DFT results

Formula	Space group	System	Method	Remark	Result
GeS$_{2}$ (germanium disulphide)	I$\bar{4}$2d	Si$_{\mathrm{Ge}}$ center, 1 of 16 replaced	LAK	doubtful: it includes the strain energy of another functional's geometry	energy of substitution -1.0 eV
rhombohedral sodium indium bismuth iodide (Na2InBiI6)	No. 146	substitutional As on the Bi site (AsBi), site fraction 1/4	r²SCAN+D3(BJ)	-	theoretical widest DOS gap near the Fermi level E$_{F}$ 1.316 eV; theoretical energy gap between occupied and unoccupied states 1.316 eV
Ti$_{3}$InN	R$\bar{3}$m	Cd$_{\mathrm{Ti}}$ center, 1 of 21 replaced	PBEsol	-	theoretical energy gap between occupied and unoccupied states 0.000 eV
FrYPo2	P63/mmc	I substituting for Po, 25% I	AM05	doubtful	net spin magnetisation per cell 0.445 μB; maximum atom-resolved spin moment 0.188 μB
Sr3In4Ge2	C2/m	(010) surface, 4.6 Å film	PBEsol	-	average DOS within approximately ±0.2 eV of the Fermi level 0.842 states/eV per atom
In$_{8}$N$_{2}$As$_{4}$BiSb	Cm	-	PET-OMAD-S (machine-learned potential)	-	formation enthalpy 0.1 eV atom⁻¹
HfZr$_{3}$Nb	P$\bar{1}$	-	r²SCAN-L	doubtful: it includes the strain energy of another functional's geometry	formation enthalpy 0.1 eV atom⁻¹
LaAl	Cmcm	Cd substituting for Al (10-fold site), 1 in 16	HSE06	doubtful	energy of substitution 0.5 eV